Computed values

3-layer stack of MoSi2N4 in AbBcBbA CaAbAaC AbBcBbA stacking, sites labeled bottom to top, uppercase for anions and lowercase for cations by LDA (remark: not checked against measurements) → valence band maximum relative to the vacuum above -5.388 eV, conduction band minimum relative to the vacuum above -3.813 eV
a free-standing (112) film of 8 cation layers cut from tetragonal (P42/nmc) HfO2, indexed on a 3.6 × 3.6 × 5.2 Å cell, with 1 × (O added as a peroxide) on each face per 36 Å² cell by r2SCAN+rVV10 (remark: the same calculation in HSE06 missed its lab check; the k-mesh can miss a band edge) → ionisation energy (from the bulk band edge, face with the higher vacuum level) 8.62 eV, ionisation energy (from the bulk band edge, face with the lower vacuum level) 7.55 eV
Si₀.₅Ge₀.₅(100)-(2×1):H with one H per dimer atom, surface Si atom (bonded to 2 Si and Ge, and to O of the adsorbate; 1.4 Å below the adsorbate-free surface's top heavy atom) beside reacted O2 (inserted into a surface Si-Si bond), adsorbate coverage of 0.82 per nm² by PBEsol ΔSCF on r2SCAN+rVV10 geometries (remark: one random arrangement of the alloy; other products may be lower) → core-level Si 2p3/2 binding energy (from the vacuum level of the adsorbate-free surface, calibrated to one measured line) 104.74 eV, core-level Si 2p3/2 binding-energy shift (relative to the substrate's own line) 0.66 eV
As dangling bond with two Ga and one Al back bonds near the interface between Al₂O₃ and As-terminated GaAs(001), 1.0 Å into the GaAs from interface 2, the lower As-terminated (001) face of GaAs against Al2O3, total charge 0, reaction: As-H → bare As + H in a nearby bond by HSE06 (remark: one path at one site in one model; the bonds that change differ from those named; the products have a lower arrangement; not checked against measurements) → reverse barrier 0.51 eV, reaction energy (final less initial state) 1.18 eV
dissociative electron capture by gaseous RuCl₂(CO)₂ to form the RuCl₂(CO)⁻ anion and neutral CO by PBE0-D3(BJ)//ωB97X-D3(BJ) (remark: not checked against measurements) → thermochemical threshold energy at 0 K -1.38 eV
the reaction W((CH3)3CN)(N(CH3)2)2* → W((CH3)3CN)(N(CH3)2)* + N(CH3)2* on Si-terminated tetragonal WSi2(112) by optB88-vdW//rev-vdW-DF2 (remark: the same calculation in rev-vdW-DF2 missed its lab check; the barrier may be too low, as DFT didn't follow the whole path) → activation barrier from the adsorbed reactant 0.13 eV
substitutional La_Hf defect at the (010) 180° domain wall of Pca2_1 Hf₀.₅Zr₀.₅O₂, with the tetragonal pattern kept and the polar layers in register, cations ordered in planes that alternate along c, at -2% biaxial strain across the polar axis, charge -1, defect at (0, 0, 0) of the non-polar parent's cell, one defect per 53 Å² of wall by r2SCAN+rVV10 (remark: not checked against measurements; the periodic cell distorts the wall's potential step; uncorrected for its images' field, which can attract the wall) → size of its energy difference between the two domains 0.021 eV
the intermediate in the aqueous cleavage of the Si-O bond of Si(OH)-O at a corner of the cage Si4O6, whose other corners bear H (a cluster model of SiO2) by HF, 3 further explicit waters, etchant at 1 mol/L, associative path; at this point: adduct by B3LYP-D4/C-PCM → Si-O distance (bond to the leaving group) 1.695 Å, Si-F distance (new bond) 1.714 Å, angle between the new bond and the bond to the leaving group 90 degrees
gas-phase dissociative electron attachment e⁻ + Nb(OEt)3 → Nb(OEt)2 + OEt⁻ by PBE0-D3(BJ)//ωB97X-D3(BJ) (remark: not checked against measurements) → thermochemical threshold energy at 0 K 2.34 eV
cleavage of the Si–Si bond in the Si cluster model SiH₂(OH)-SiH₂SiH₃ by aqueous HF₂⁻, 3 added explicit waters, c(etchant) = 1 mol/L, along the associative path by ωB97M-V/C-PCM//B3LYP-D4 (remark: this method missed its lab check) → Gibbs energy of the product complex relative to the separated reactants (25 °C) -101.8 kJ/mol
gas-phase reaction [Cu(iPr-amd)]2 → 2 Cu(iPr-amd), iPr-amd: N,N'-diisopropylacetamidinato by a collision-limit estimate on ωB97M-V//PBE0-D3(BJ) (remark: not checked against measurements; the functionals disagree widely) → log10 of an upper bound on the high-pressure rate constant in s⁻¹ (200 °C) -21.2, log10 of an upper bound on the high-pressure rate constant in s⁻¹ (300 °C) -13.6, log10 of an upper bound on the high-pressure rate constant in s⁻¹ (400 °C) -8.3
H-covered Si(001)-2×1, band of the antisymmetric stretch of H bonded to two Si (one mode per cell) at the reacting site after the step H* + H* → H2(g) (with both atoms from the first of two neighbouring top atoms that aren't dimerised (SiH-H and SiH-H); each site atom also has an outer H), 2.4 nm² cell by rev-vdW-DF2 (remark: the product may have lower forms) → harmonic wavenumber 1510 cm-1
oxygen-vacancy–fluorine complex near the interface of an amorphous Al₂O₃ film on amorphous InGaZnO₄, d_int = 1.5 Å (in a-InGaZnO₄, from interface #1) by HSE06 (remark: one site in one model; shallow levels aren't counted) → stable charge across the gap of amorphous InGaZnO4 1 e
TiN(001)–amorphous HfO₂–TiN(001) junction with O added at an areal density of 5.2 nm⁻², Hf atom (bonded to 6 O at 2.05 to 2.19 Å; 3.0 Å from the defect's centre; 2.9 Å into the amorphous HfO2 from the electrode's outer plane) at an N vacancy (in the electrode's outer plane) in a stack by r2SCAN ΔSCF (remark: atoms' shifts narrowly missed their lab check; one small model of the interface; the stack has a lower, rebuilt form; atoms move off their sites; the shift's zero is unsure by a few tenths of an eV; the frozen core made Hf's shifts 21% too large in test molecules) → core-level Hf 4f binding-energy shift (relative to the mean line 3 to 5.5 Å from the metal in the amorphous HfO2 without the defect) 0.24 eV
atomic oxygen incorporated interstitially just below the (111)-oriented Rh surface, energetically most favourable site up to 2.15 Å into the slab, at 1.8 O atoms per square nanometre by rev-vdW-DF2 → largest displacement of a host atom 0.71 Å, strain energy of the host lattice 1.60 eV
gas-phase reaction Al(CH3CH(CH3)O)(N(CH3)2)2 → Al(CH3CH(CH2)O)(N(CH3)2) + HN(CH3)2 by r2SCAN+rVV10//PBE0-D3(BJ) (remark: the same calculation in ωB97M-V missed its lab check on main-group barriers; the saddle lies below the separated products) → activation enthalpy at 298 K (one step) 144.4 kJ/mol
amorphous SiC:H with a hydrogen content of 42 at.% (simulation cell Si₄₀C₄₄H₆₀), reaction Si-Si + NH3 → Si-NH2 + H-Si of one molecule with one Si-Si bond, at one 2.39 Å bond picked for a low transition state, with the attacked Si bonded to 2 C and 2 Si, and the leaving Si to 1 H, 2 C and 1 Si at angles of 98°, 116° and 116° to the bond by PBE0-D3(BJ) on r2SCAN+rVV10 geometries (remark: not checked against measurements; the glass is a bond-switching model) → energy of the molecule beside the bond before it reacts (relative to the free gas and the empty glass) -0.08 eV
W(110) with adsorbed SiBr(CH₃)₂ by rev-vdW-DF2 (remark: some starts fell apart, so it may be short-lived) → net Bader charge on the adsorbate -0.45 e, work function change on adsorption (one adsorbate per 1.14 nm²) -0.38 eV, highest harmonic wavenumber of the adsorbate 3016 cm-1
single In atom on suspended graphene with one C vacancy and N substituted at all 3 rim sites by RPBE on r2SCAN+rVV10 geometries (remark: not checked against measurements) → barrier to pass through the sheet from where it lands 5.22 eV
elementary reaction Co(CH₃N(CH₃)CH₂CHN(CH₃)CH₃)Cl₂* → CoCl₂* + CH₃N(CH₃)CH₂CHN(CH₃)CH₃* on the Si termination of CoSi₂(111) by r2SCAN+rVV10//rev-vdW-DF2 (remark: the same calculation in rev-vdW-DF2 missed its lab check; a bond is so stretched that an adsorbate may be little more than its pieces; the barrier may be far too high, as the path may not begin at the reactant's lowest pose; no saddle was found on the path) → energy of the proposed path's top above the adsorbed reactant 0.92 eV
H₂S/Cu(111), clean surface, molecularly adsorbed at 1.14 per nm² by rev-vdW-DF2 → shortest bond from adsorbate S to surface Cu 2.40 Å
α-quartz SiO₂ [P3₂21, No. 154], B_Si–Cuᵢ complex, charge -1, spin 1/2, about C2 symmetry, nucleus: O with 2 Si at 1.61 to 1.62 Å, 3.39 Å from the atom with the most spin, mean of 2 alike by HSE06 (remark: this charge is never the stable one) → net p spin on the atom (in its PAW sphere) 0.002 electrons
a-InGaZnO₄ (low density, 4.75 g/cc), Zn atom (bonded to 4 O at 1.92 to 2.01 Å), melt-quench model no. 1, without defects by r2SCAN (remark: such values missed their lab check; a learned potential made the glass) → quadrupole coupling C_Q of ⁶⁷Zn 18.5 MHz, field-gradient asymmetry η 0.74
reaction 2 Ru(chd)(CO)3(g) + 6 SiH3Cl(g) → Ru2Si3(s) + 2 chd(g) + 3 SiCl2(g) + 6 CO(g) + 9 H2(g), chd: 1,3-cyclohexadiene by ωB97M-V with measured sublimation enthalpies and rev-vdW-DF2's formation energy of the solid (remark: this method missed its lab check) → reaction enthalpy at 298 K 3.21 eV